Computed values

Hg3Zn3Se2S2Te2 (Cm) was studied in r2SCANh, where its alloy formation enthalpy from the Cm parent compounds Hg3Zn3Se4Te2 and Hg3Zn3S4Te2 equals -6.697 meV per atom.

Hg3SSe3Te2Zn3 (Cm, No. 8) was studied in LDA (remark: doubtful: it includes the strain energy of another functional's geometry), where its alloy formation enthalpy from the Cm parent compounds Hg3Zn3Se4Te2 and Hg3Zn3S4Te2 equals -3.599 meV per atom.